Simulation summary

monoclinic Al3Ga3In2P8 in Pm, neutral Ga antisite on the In site (Ga_{In}) (site 1 of 2), 32-atom cell
functional: HSE06
calculated maximum bandgap in the neighbourhood of the Fermi energy: 2.187 eV
calculated E_LUMO − E_HOMO: 2.187 eV

wurtzite-stannite ZnCu2SiSe4, Si-site Pb (Pb_{Si}), 1 in 4
functional: TASK
calculated maximum bandgap in the neighbourhood of the Fermi energy: 1.178 eV
calculated E_LUMO − E_HOMO: 0.270 eV
experiment: undoped ZnCu2SiSe4 (wurtz-stannite, Pmn21): band gap = 2.2 eV (indirect, E parallel to c, extrapolated to 0 K)